{"formula": "amorphous 46ZnO–23SnO₂–17GeO₂–14WO₃ (mol%)", "xc": "r2SCAN", "remark": "a learned potential made the glass", "εs": 12.8}
{"formula": "amorphous 56SiO₂–36GeO₂–8CaO (mol%)", "xc": "r²SCAN with HSE06's shift", "remark": "a learned potential made the glass", "calculated Tauc gap [eV]": 5.16, "optical constant n at 633 nm": 1.556}
{"formula": "amorphous 57SiO₂–43GeO₂ (mol%)", "xc": "r²SCAN+rVV10", "remark": "a learned potential made the glass", "density [g cm⁻³]": 2.796, "E-modulus [GPa]": 56.1, "average cation coordination number": 4.01, "mean bond length [Å]": 1.676, "formation energy per atom [eV/atom]": -2.43}
{"formula": "amorphous 52.7Ta₂O₅–47.3TiO₂ (mol%)", "xc": "r²SCAN+rVV10", "remark": "a learned potential made the glass", "density [g cm⁻³]": 6.767, "E-modulus [GPa]": 96.6, "average cation coordination number": 5.72, "mean bond length [Å]": 1.956, "formation energy per atom [eV/atom]": -3.10}
{"formula": "amorphous 55In₂O₃–45ZnO (mol%)", "xc": "r2SCAN", "remark": "a learned potential made the glass", "εs": 15.6}
{"formula": "a-Ge₃₂Sb₁₉As₁₁Te₃₈", "xc": "r²SCAN with HSE06's shift", "remark": "a learned potential made the glass; this method failed a lab check: Tauc gap, between like materials", "calculated Tauc gap [eV]": 0.458}
{"formula": "amorphous 72.6HfO₂–27.4Ta₂O₅ (mol%)", "xc": "r2SCAN", "remark": "a learned potential made the glass", "εs": 16.6}
{"formula": "amorphous 65.5ZnO–21.2In₂O₃–13.3WO₃ (mol%)", "xc": "r²SCAN+rVV10", "remark": "a learned potential made the glass", "density [g cm⁻³]": 6.504, "E-modulus [GPa]": 98.4, "average cation coordination number": 4.92, "mean bond length [Å]": 2.047, "formation energy per atom [eV/atom]": -1.77}
{"formula": "amorphous 45SiO₂–21.7Ga₂O₃–17.1In₂O₃–16.3Al₂O₃ (mol%)", "xc": "r²SCAN+rVV10", "remark": "a learned potential made the glass", "density [g cm⁻³]": 4.314, "E-modulus [GPa]": 98.4, "average cation coordination number": 4.60, "mean bond length [Å]": 1.876, "formation energy per atom [eV/atom]": -2.49}
{"formula": "amorphous 44.9Al₂O₃–55.1TiO₂ (mol%)", "xc": "r2SCAN", "remark": "a learned potential made the glass", "εs": 15.7}
{"formula": "a-Ge₄₆Ga₁₅Te₃₉", "xc": "r²SCAN with HSE06's shift", "remark": "a learned potential made the glass", "optical constant n at 1550 nm": 4.237}
{"formula": "a-As₅₀Te₂₆Se₂₄", "xc": "r2SCAN", "remark": "a learned potential made the glass", "εs": 18.3}
{"formula": "amorphous 50.8ZrO₂–26.9TiO₂–18.7SiO₂–3.6Y₂O₃ (mol%)", "xc": "r²SCAN with HSE06's shift", "remark": "a learned potential made the glass", "calculated Tauc gap [eV]": 4.46, "optical constant n at 633 nm": 2.101}
{"formula": "amorphous 59.8SiO₂–14.9P₂O₅–25.3MgO (mol%)", "xc": "r²SCAN with HSE06's shift", "remark": "a learned potential made the glass", "calculated Tauc gap [eV]": 7.13, "optical constant n at 633 nm": 1.515}
{"formula": "amorphous Hf52Si27Al11Zr10 oxide", "xc": "r²SCAN+rVV10", "remark": "a learned potential made the glass", "density [g cm⁻³]": 6.346, "E-modulus [GPa]": 118, "average cation coordination number": 5.39, "mean bond length [Å]": 1.979, "formation energy per atom [eV/atom]": -3.43}
{"formula": "amorphous 78.8SiO₂–12.7Ta₂O₅–8.5La₂O₃ (mol%)", "xc": "a learned potential", "density [g cm⁻³]": 3.849, "atomic density (N) [atoms/nm³]": 65.00, "average cation coordination number": 4.658}